{"formula": "AuAg3 intermetallic", "sg": "P63/mmc", "case": "(0001) surface, 7.2 Å film", "xc": "DFT (PBE)", "WF [eV]": 4.62}